| Formula | Case | Method | Remark | Arrhenius activation energy for desorption of the gaseous product at 250 °C [eV] | Base-10 logarithm of the Arrhenius A factor for release of the gaseous product from the surface, in s⁻¹, at 250 °C | log10(k_des/s⁻¹) of the gaseous product at 250 °C |
|---|---|---|---|---|---|---|
| methylated amorphous SiO2 (a model of SiOCH), with 2.8 Si-CH3 and 1.4 OH per nm² | reaction OH* + CF3C2H4SH → C3H4F3S* + H2O, 1.45 nm² cell, gas at 10 Pa | transition-state theory on r²SCAN+rVV10 | not checked against measurements; one patch of a glass that a learned potential made; the slab may have a lower form | 0.25 | 14.4 | 11.9 |